crystal  symmetry  functional  remark  result
Ca7Ag24ZnF48  Cmm2  DFT (r2SCAN)  the magnetic order is undecided  largest atomic magnetic moment 0.47 μ_B; magnetisation μ0M 0.00 T; energy by which FM order is favored over the best competing order -1 meV per magnetic atom
trigonal Ti₃P₂SI  P3m1  r2SCAN+D4  the magnetic order is undecided  largest atomic magnetic moment 0.29 μ_B; magnetisation μ0M 0.00 T; magnitude of the spin polarisation of the Fermi-level density of states 0.00 %; energy by which FM order is favored over the best competing order 0.0 meV per magnetic atom
tetragonal Nb₇Mo₂O₉  P4/mmm  DFT (r2SCAN)  -  largest atomic magnetic moment 0.63 μ_B; magnetisation μ0M 0.00 T; magnitude of the spin polarisation of the Fermi-level density of states 0.00 %; energy by which FM order is favored over the best competing order -66.1 meV per magnetic atom
monoclinic HoMn₂O₄  P2/m  r2SCAN+U  4f moments left out  largest atomic magnetic moment 3.96 μ_B; magnetisation μ0M 0.00 T; energy by which FM order is favored over the best competing order -44 meV per magnetic atom
MnW7Se15Br  Cm  r2SCAN+rVV10  the magnetic order is undecided  largest atomic magnetic moment 2.92 μ_B; magnetisation μ0M 0.05 T; energy by which FM order is favored over the best competing order 0.0 meV per magnetic atom
Sr4Ru2O9  P321  DFT (r2SCAN)  -  largest atomic magnetic moment 1.42 μ_B; magnetisation μ0M 0.00 T; energy by which FM order is favored over the best competing order -32 meV per magnetic atom
cubic MnFe₃N  Pm-3m  DFT (r2SCAN)  -  largest atomic magnetic moment 3.74 μ_B; magnetisation μ0M 2.41 T; magnitude of the spin polarisation of the Fermi-level density of states 70 %; energy by which FM order is favored over the best competing order 48 meV per magnetic atom
Cs6SnO  R3m  r2SCAN+rVV10  the magnetic order is undecided  largest atomic magnetic moment 0.74 μ_B; magnetisation μ0M 0.05 T; magnitude of the spin polarisation of the Fermi-level density of states 72 %; energy by which FM order is favored over the best competing order 3 meV per magnetic atom
triclinic Na₂Cu(SO₄)₂  P-1  r2SCAN+U+rVV10  the magnetic order is undecided  largest atomic magnetic moment 0.72 μ_B; magnetisation μ0M 0.07 T; energy by which FM order is favored over the best competing order 0.0 meV per magnetic atom
hexagonal NaSr₅Mn₆O₁₈  P6₃/mcm  DFT (r2SCAN)  -  largest atomic magnetic moment 2.31 μ_B; magnetisation μ0M 0.00 T; magnitude of the spin polarisation of the Fermi-level density of states 0.00 %; energy by which FM order is favored over the best competing order -83 meV per magnetic atom
orthorhombic Ba₁₂Ru₃O₁₇  Immm  DFT (r2SCAN)  -  largest atomic magnetic moment 1.47 μ_B; magnetisation μ0M 0.00 T; magnitude of the spin polarisation of the Fermi-level density of states 96 %
triclinic CrZr₃₁O₁₅N₃₃  P1  DFT (r2SCAN)  the magnetic order is undecided  largest atomic magnetic moment 0.89 μ_B; magnetisation μ0M 0.01 T; energy by which FM order is favored over the best competing order 0.0 meV per magnetic atom
cubic HgFe₂O₄  Fd-3m  r2SCAN+U  -  largest atomic magnetic moment 4.01 μ_B; magnetisation μ0M 0.00 T; energy by which FM order is favored over the best competing order -29 meV per magnetic atom
tetragonal Na₄Ag₂FeCl₈  I4/mmm  r2SCAN+rVV10  -  largest atomic magnetic moment 3.56 μ_B; magnetisation μ0M 0.00 T; energy by which FM order is favored over the best competing order -1 meV per magnetic atom
monoclinic Ag₄ZrO₅  C2/m  DFT (r2SCAN)  -  largest atomic magnetic moment 0.42 μ_B; magnetisation μ0M 0.00 T; magnitude of the spin polarisation of the Fermi-level density of states 89 %; energy by which FM order is favored over the best competing order -10 meV per magnetic atom
Cu2AlO4  Fd-3m  DFT (r2SCAN)  -  largest atomic magnetic moment 0.89 μ_B; magnetisation μ0M 0.52 T; magnitude of the spin polarisation of the Fermi-level density of states 100 %